Simulation summary

r2SCAN predicts that a (210)-oriented RuTeSe surface (P2_13) has a surface energy of 1.23 J/m².